DFT results

We ran DFT-r2SCAN on SrRhPb(210) surface in Pnma, orthorhombic and found that its surface energy is 0.7 J/m2.

When rock-salt scandium monosulfide(210) surface in Fm-3m, cubic is calculated with DFT-r2SCAN, the surface energy is 0.9 J/m2.